Computed values

## In3Se4 [#12]
r²SCAN results
compression modulus: 27 GPa

## monoclinic GaAlO3 [#12], temperature: 300, grain: 20, mass of: Ga, mass: 27.0
Boltzmann equation in the hybrid HSE06, with Ga's mass set to 27 results
wave-like tunneling fraction of κ_L at 300 K from the HSE06 Boltzmann transport equation with one element's atomic mass altered: 1.48 %
Γ_4ph/Γ_total of heat-carrying modes (300 K, BTE, HSE06, modified mass for one element): 3.7 %
Λ_50% of κ_L accumulation (300 K, BTE, HSE06, one element's mass changed): 48.5 nm
lattice thermal conductivity along the a axis at 300 K from the Boltzmann transport equation using HSE06, with the mass of one element altered: 23.76 W/m·K
κ_ph,b (300 K, HSE06 BTE, modified mass for one atomic species): 37.58 W/m·K
HSE06 phonon thermal conductivity in the c direction at 300 K from the Boltzmann transport equation with the mass of one atomic species changed: 27.10 W/m·K

## Be3Si6H8F6 [#5]
r2SCAN with independent particles and HSE06's gap, where absorption reaches 1 per μm results
remark: 0.52 eV above the gap
photon energy at α = 1 × 10⁴ cm⁻¹: 3.75 eV

## In4B9Se9(001) surface [#2]
r²SCAN results
surface energy γ: 0.1 J/m^2

## TlI2(001) surface [#14]
r2SCAN+rVV10 results
surface energy γ: 0.2 J/m^2

## chalcopyrite MgGeAs2, wavelength: 670, thickness: 2500, diameter: 30, bias: 5, gap: HSE06, bands: semilocal, hole mobility: 130
a device simulation on DFT inputs results
remark: with an input set by hand
hole drift mobility in the photodiode: 130.0 cm²/Vs

## Zr2CN [#227]
GGA-PBEsol results
enthalpy of formation: -1.5 eV/atom

## K2GeSb2 [#72]
r2SCAN+rVV10 results
magnetization M: 0.0 Bohr magnetons per atom

## (NO)(PF6) [P-1]
the Bethe-Salpeter equation for an X-ray absorption spectrum (on r2SCAN's bands) results
Bethe–Salpeter O 1s photoabsorption cross section at the lowest-energy peak: 10.14 Mb

## MgAl3 [R-3m], (10-14) surface
GGA-PBEsol results
workfunction: 3.8 eV

## Sb2TeS2 [#62], carriers: electrons
HSE results
smallest principal electron effective mass (HSE06): 0.23 m_0
HSE06 electron effective mass along the heaviest direction: 1.24 m_0
assured conduction-band density of states effective mass at the HSE06 level: 0.83 m_0
N_v*K* (electrons, HSE06): 2.7
assured n-type complexity factor calculated with the HSE06 hybrid functional: 2.4
smallest HSE06-calculated vertical energy difference between the electron band and the next band near the CB edge: 0.05 eV

## ZnIn2As2I2(010) surface [#31]
r2SCAN+rVV10 results
surface energy γ: 0.1 J/m^2